First-principles data

ZnGa2As2S (#44), donors: 5, acceptors: 5, bias: 0.3 by HSE06 with spin-orbit coupling, on the junction's k-mesh -> calculated band gap of the junction's crystal, with spin-orbit coupling 1.80 eV
InGeAsS (#160), donors: 5, acceptors: 5, bias: 0.3 by HSE06 with spin-orbit coupling, on the junction's k-mesh -> calculated band gap of the junction's crystal, with spin-orbit coupling 1.42 eV
ZnInGaAs2S (Cm), donors: 5, acceptors: 5, bias: 0.3 by HSE06 with spin-orbit coupling, on the junction's k-mesh -> calculated band gap of the junction's crystal, with spin-orbit coupling 1.23 eV
Cd2ZnGa3As3S3 (#25), donors: 5, acceptors: 5, bias: 0.3 by HSE06 with spin-orbit coupling, on the junction's k-mesh -> calculated band gap of the junction's crystal, with spin-orbit coupling 1.26 eV